Simulation summary

With DFT-r2SCAN, we obtain for Ag2InGaO4 (#166) a calculated density of 7.23 g cm⁻³, a formation energy ΔE_cp relative to the most competing phases of 49 meV atom⁻¹ and an E_coh of 4.08 eV/atom.
Calculations on BiSnTe3 (#160) with r²SCAN+rVV10 yield a calculated density of 7.11 g cm⁻³, a formation energy ΔE_cp relative to the most competing phases of 24 meV atom⁻¹, an E_coh of 2.93 eV/atom and a DOS at the Fermi level of 0.53 per eV per atom.
With DFT-r2SCAN, we obtain for LaGaBiSb (#20) a calculated density of 7.70 g cm⁻³, a formation energy ΔE_cp relative to the most competing phases of 28 meV atom⁻¹, an E_coh of 3.65 eV/atom and a DOS at the Fermi level of 0.17 per eV per atom.
Calculations on Mg2CoCr3S8 (#166) with DFT-r2SCAN yield a calculated density of 3.37 g cm⁻³, a formation energy ΔE_cp relative to the most competing phases of 37 meV atom⁻¹ and an E_coh of 4.13 eV/atom.
Calculations on Li3Ir2In3 (#160) with r²SCAN+rVV10 yield a calculated density of 9.62 g cm⁻³, a formation energy ΔE_cp relative to the most competing phases of -3 meV atom⁻¹, an E_coh of 3.84 eV/atom and a DOS at the Fermi level of 0.35 per eV per atom.
Calculations on ScTi2W (P4/mmm) (no spin) with DFT-r2SCAN yield a calculated density of 7.29 g cm⁻³, an E_coh of 5.23 eV/atom and a DOS at the Fermi level of 1.412 per eV per atom.
With r²SCAN+rVV10, we obtain for Y4BiTe7 (P-4m2) a calculated density of 6.95 g cm⁻³, a formation energy ΔE_cp relative to the most competing phases of 100 meV atom⁻¹, an E_coh of 4.46 eV/atom and a DOS at the Fermi level of 0.15 per eV per atom.
With DFT-r2SCAN, we obtain for Ta2NiAs (P21/m) a calculated density of 13.59 g cm⁻³, a formation energy ΔE_cp relative to the most competing phases of 29 meV atom⁻¹, an E_coh of 6.28 eV/atom and a DOS at the Fermi level of 0.47 per eV per atom.
With DFT-r2SCAN, we obtain for Ba3CaIr2O9 (#164) a calculated density of 7.73 g cm⁻³, a formation energy ΔE_cp relative to the most competing phases of 3 meV atom⁻¹, an E_coh of 5.39 eV/atom and a DOS at the Fermi level of 0.16 per eV per atom.
Measurements on In (face-centred tetragonal, I4/mmm) find a density of 7.3 g/cm³ (293.2 K). Measurements on In (tetragonal, I4/mmm) find a cohesive energy of 2.52 eV per atom. With r²SCAN+rVV10, we obtain for fcc indium a calculated density of 7.43 g cm⁻³, a formation energy ΔE_cp relative to the most competing phases of 0 meV atom⁻¹, an E_coh of 2.65 eV/atom and a DOS at the Fermi level of 0.43 per eV per atom.
Calculations on Sc4Ir2Pd (#166) with DFT-r2SCAN yield a calculated density of 8.44 g cm⁻³, a formation energy ΔE_cp relative to the most competing phases of -16 meV atom⁻¹, an E_coh of 5.90 eV/atom and a DOS at the Fermi level of 0.51 per eV per atom.
Calculations on BaSm2O4 (#62) with DFT-r2SCAN yield a calculated density of 7.19 g cm⁻³ and a formation energy ΔE_cp relative to the most competing phases of -27 meV atom⁻¹.
With r²SCAN+rVV10, we obtain for TiSCl (#59) a calculated density of 3.22 g cm⁻³, a formation energy ΔE_cp relative to the most competing phases of 31 meV atom⁻¹, an E_coh of 4.89 eV/atom and a DOS at the Fermi level of 0.34 per eV per atom.
With DFT-r2SCAN, we obtain for Li2PbMgO4 (#31) a calculated density of 5.23 g cm⁻³, a formation energy ΔE_cp relative to the most competing phases of 47 meV atom⁻¹ and an E_coh of 4.25 eV/atom.
Experimentally, Au2S (Pn-3m) has a density of 11 g/cm³ (cubic, 298 K). Calculations on gold(I) sulfide (Au2S) (#224) with rev-vdW-DF2 yield a calculated density of 9.55 g cm⁻³.
With r²SCAN+rVV10, we obtain for Zr2ZnIn3 (#65) a calculated density of 7.97 g cm⁻³, a formation energy ΔE_cp relative to the most competing phases of 5 meV atom⁻¹, an E_coh of 4.01 eV/atom and a DOS at the Fermi level of 0.41 per eV per atom.